Compound & System & Functional & Remark & Average bond length for the stretching mode [Å] \\
\hline
(101) surface of α-cristobalite SiO₂ with 4.9 Q³ silanols/nm² & band of the O-H stretch of OH bonded to C and Hf (one mode per cell) at the reacting site after the step O-HfCl3* + glycol → O-HfCl2(OCH2CH2OH)* + HCl (earlier: HfCl4 binds at O-H and loses Cl as HCl), 1.6 nm² cell & PBEsol & another conformer than in r2SCAN+rVV10; the product may have lower forms & 0.975 \\